First-principles data

compound  space group  case  method  E<sub>strain</sub> [meV atom⁻¹]  direction-averaged in-plane stress σ<sub>ip</sub> (positive for tension) [GPa]
HfZr3O8  Amm2  +1.5% biaxial strain in the (001) plane  PBE  7.978  7.657